DFT results

- aqueous oxidation of the Si-Si bond of SiH-Si at a corner of a ten-atom cage cut from silicon and capped with H, as on a (111) face (a cluster model of silicon) by H2O2, 3 further explicit waters, etchant at 1 mol/L, one-step oxidation: LC-ωPBE-D3(BJ)/SMD//B3LYP-D4 (remark: this method missed its lab check) Gibbs energy barrier at 25 °C (largest rise from the reactants or any minimum reached first) 139.3 kJ/mol, log10 of the Eyring rate per bond in s⁻¹ (25 °C, 1 mol/L of etchant) -11.6